Task: estimate the PET-OMat-S (machine-learned potential) result for intermetallic Nb4VRh5 in P4/mmm, no. 123 (-1.5% equibiaxial strain in (001)).
Answer: strain energy 6.181 meV/atom and mean in-plane normal stress in the tension-positive convention -4.413 GPa

Task: estimate the r2SCAN result for K2AgCl in Cmcm (+6.75% shear strain between [001] and [100]).
Answer: strain energy 5.925 meV/atom and shear stress τ 0.830 GPa

Task: estimate the PET-OMat-S (machine-learned potential) result for TaTiIr10 in Pmmm (+1% biaxial strain in the (001) plane).
Answer: strain energy 4.639 meV/atom and mean in-plane normal stress in the tension-positive convention 4.934 GPa

Q: What does PBEsol give for In4GaAlAs6 (indium gallium aluminum arsenide) in Cm, no. 8 (+1.6% equibiaxial strain in (001), other strain components zero)?
A: The strain energy is 5.655 meV/atom and the mean in-plane normal stress in the tension-positive convention is 2.131 GPa.

Q: What does r2SCAN give for Cr3Si (trichromium silicide) in Pm-3n, no. 223 (+3% equibiaxial strain in (001), other strain components zero) (remark: doubtful)?
A: The strain energy is 38.65 meV/atom.

Q: What does PBEsol give for AlNbO4 (aluminum niobate) in P21212, no. 18 (-1% equibiaxial strain in (100))?
A: The strain energy is 2.328 meV/atom and the mean in-plane normal stress in the tension-positive convention is -3.446 GPa.

Task: estimate the HSE06 result for UCo2Ge2 in I4/mmm (+2.4% biaxial strain in the (001) plane) (remark: doubtful).
Answer: strain energy 4.734 meV/atom and mean in-plane normal stress in the tension-positive convention 1.407 GPa

Q: What does Stillinger-Weber (force field) give for Cd2Hg2S3Se in Pm (-0.75% biaxial strain in the (010) plane)?
A: The strain energy is 1.047 meV/atom and the mean in-plane normal stress in the tension-positive convention is -0.874 GPa.

Task: estimate the r2SCAN result for Ge2Sb2Se5 in Cm, no. 8 (uniaxial [100] strain of +0.5%) (remark: doubtful: the cells may differ in a second way, such as a distortion that only some of them made, so their differences needn't come from the stated change).
Answer: strain energy 1.122 meV/atom and uniaxial stress (tension positive) -0.822 GPa

Task: estimate the SevenNet-0 (machine-learned potential) result for TaNb5Mo6 in Immm (+1.5% biaxial strain in the (100) plane).
Answer: strain energy 4.077 meV/atom and mean in-plane normal stress in the tension-positive convention 2.546 GPa

Q: What does PBEsol give for Ba3In2As2P2 in Cm (-1.5% biaxial strain in the (001) plane)?
A: The strain energy is 3.505 meV/atom and the mean in-plane normal stress in the tension-positive convention is -1.232 GPa.

Task: estimate the PBEsol result for In3Al4AsBi6 in R3m, no. 160 (uniaxial [0001] strain of +1.6%).
Answer: strain energy 1.703 meV/atom and uniaxial stress (tension positive) 1.052 GPa

Task: estimate the PBEsol result for ordered Cd0.4Zn0.6S0.6Se0.4 in R3m, no. 160 (uniaxial [0001] strain of +1.6%).
Answer: strain energy 1.580 meV/atom and uniaxial stress (tension positive) 1.501 GPa

Task: estimate the PET-OMAD-S (machine-learned potential) result for D022 niobium trialuminide in I4/mmm, no. 139 (+2% equibiaxial strain in (110)).
Answer: strain energy 10.36 meV/atom and mean in-plane normal stress in the tension-positive convention 5.181 GPa

Q: What does PET-OMat-S (machine-learned potential) give for intermetallic Sc2HfZr2Co2 in P1, no. 1 (uniaxial [100] strain of -1%)?
A: The strain energy is 0.551 meV/atom and the uniaxial stress (tension positive) is -0.857 GPa.

Task: estimate the SevenNet-0 (machine-learned potential) result for scheelite-type BaWO4 in I41/a (-1% biaxial strain in the (100) plane).
Answer: strain energy 0.724 meV/atom and mean in-plane normal stress in the tension-positive convention -0.644 GPa

Task: estimate the PBEsol result for AgAlS2 (silver aluminum sulfide) in Pna21, no. 33 (uniaxial [001] strain of +1.5%).
Answer: strain energy 1.300 meV/atom and uniaxial stress (tension positive) 1.341 GPa

Q: What does PET-OMat-S (machine-learned potential) give for MoP2 (molybdenum diphosphide) in C2/m, no. 12 (uniaxial [001] strain of +1.2%)?
A: The strain energy is 1.872 meV/atom and the uniaxial stress (tension positive) is 3.229 GPa.

Q: What does rev-vdW-DF2 give for Te2Se in R3m, no. 160 (-2.4% equibiaxial strain in (0001))?
A: The strain energy is 8.319 meV/atom and the mean in-plane normal stress in the tension-positive convention is -1.855 GPa.

Q: What does PET-OMAD-S (machine-learned potential) give for SrY4Se5 in R-3m (+2.25% shear strain between [0001] and [1-100])?
A: The strain energy is 2.243 meV/atom and the shear stress τ is 1.341 GPa.

Task: estimate the SevenNet-l3i5 (machine-learned potential) result for LaCoGe (lanthanum cobalt germanide) in P4/nmm, no. 129 (-0.75% equibiaxial strain in (001)).
Answer: strain energy 0.708 meV/atom and mean in-plane normal stress in the tension-positive convention -0.707 GPa

Task: estimate the CHGNet 0.3.0 (machine-learned potential) result for chalcopyrite cadmium germanium phosphide (+4.5% equibiaxial strain in (001)).
Answer: strain energy 5.224 meV/atom and mean in-plane normal stress in the tension-positive convention 0.782 GPa

Q: What does PET-MAD-S 1.6 (machine-learned potential) give for intermetallic TiMoRu2 in P4/mmm, no. 123 (+1.6% equibiaxial strain in (100))?
A: The strain energy is 8.533 meV/atom and the mean in-plane normal stress in the tension-positive convention is 5.953 GPa.

Task: estimate the AM05 result for Li2SiO3 (lithium metasilicate) in Cmc21, no. 36 (+3.6% uniaxial deformation along [010], cell otherwise fixed).
Answer: strain energy 4.870 meV/atom and uniaxial stress (tension positive) 4.043 GPa